Simulation summary

## BeAg2SiSe4 [Pc, no. 7]
r2SCAN+rVV10 results
bulk modulus: 65 GPa

## Zn2LaRbSb2O [P4/nmm, no. 129]
r2SCAN+rVV10 results
cell volume per atom: 24.4 Å³/atom

## Zr24Ti8InPb18C16As [P3m1]
r2SCAN meta-GGA results
ρ: 8.70 g/cm^3
energy relative to competing phases: 66 meV/atom
cohesive energy (E_coh): 5.86 eV atom⁻¹
electronic DOS g(EF): 0.46 per eV per atom

## intermetallic Co13Ni3 [Amm2, no. 38]
r2SCAN meta-GGA results
calculated VBM–CBM gap: 0.00 eV

## GaTi8N4 [I4/m]
r2SCAN meta-GGA results
surface energy of the most stable facet and termination: 1.95 J/m2
work function of the most stable termination of the lowest-energy surface: 3.74 eV

## In23ZnBeAg7As16Se16 [P1, no. 1]
HSEsol results
calculated VBM–CBM gap: 0.51 eV

## Ag48PbS23 [Amm2]
r2SCANh results
cell volume per atom: 20.9 Å³/atom

## KCuZrSe3 [Cmcm]
r2SCAN+rVV10 results
ΔEf: -1.32 eV atom⁻¹

## YSiTe3 [R-3, no. 148], element: Te
r2SCAN meta-GGA results
energy to create one tellurium vacancy on a crystal facet: 2.56 eV

## Sc2O2S [P63/mmc]
HSE06 hybrid DFT results
calculated Eg (direct): 3.78 eV

## Tl3AsTe3 [P213, no. 198]
r2SCAN+rVV10 results
ρ: 7.61 g/cm^3
energy relative to competing phases: 3 meV/atom
cohesive energy (E_coh): 2.75 eV atom⁻¹

## Tl2Mg3Te4 (thallium magnesium telluride) [P-3m1, no. 164]
r2SCAN+rVV10 results
shear modulus: 18 GPa
elastic modulus: 45 GPa

## GeV2O7 [C2/m, no. 12]
r2SCAN+rVV10 results
ρ: 4.45 g/cm^3
energy relative to competing phases: 116 meV/atom
cohesive energy (E_coh): 5.60 eV atom⁻¹

## NiCo4Te10 (nickel cobalt telluride) [C2/m, no. 12]
DFT (PBEsol) results
ΔEf: -0.23 eV atom⁻¹

## Ba2CaCu2Si2 (barium calcium copper silicide) [R-3m, no. 166], (0001) slab
r2SCAN+rVV10 results
WF: 2.87 eV

## Mg7Cd5O12 (magnesium cadmium oxide) [P-3m1, no. 164]
DD-r2SCANH with spin-orbit coupling results
calculated VBM–CBM gap: 2.56 eV